Computed values

Crystal; Symmetry; Theory; Sc 3d contribution to N(E_F) in states per eV per Sc atom; Zn 3d contribution to N(E_F) in states per eV per Zn atom; Ga 4s contribution to N(E_F) in states per eV per Ga atom; Ga 4p contribution to N(E_F) in states per eV per Ga atom
Sc3Zn2Ga; P-3m1; r2SCAN; 1.21; 0.022; 0.012; 0.20